Computed values

Task: estimate the r2SCAN result for AuCd₂InS₄ [No. 121].
Answer: formation energy -0.59 eV per atom